## ordered GaSe0.5S0.5 (R3m, No. 160), freestanding sheet, 1L nanosheet
revPBE+D3(BJ)+SOC results
remark: doubtful
electron affinity: 3.49 eV

## WMoS2Te2 (Cm), sheet, 2 layers
HSE06@PBE results
electron affinity: 3.71 eV

## lead sulfide (PbS), freestanding sheet
hybrid DFT (HSE06) results
electron affinity: 2.80 eV

## HfSnS2Se2 (Pm, No. 6), freestanding sheet, 2L
HSEsol results
remark: doubtful
electron affinity: 6.25 eV